Compound & Space group & System & Theory & Density of states within about 0.4 eV of the Fermi level [states/eV per atom] \\
\hline
Ta$_3$MoSi$_2$C$_6$ & P3m1 & substitutional phosphorus on the carbon site (site 5 of 6), 1 out of 24 & r2SCAN+SOC & 0.380 \\